DFT results

- Rb2SiH2F4 (C2/m, monoclinic): r2SCAN shifted to the HSE06 gap refractive index at 589 nm (at 21° from c) 1.47, refractive index at 589 nm (along b) 1.48, refractive index at 589 nm (at 18° from a) 1.50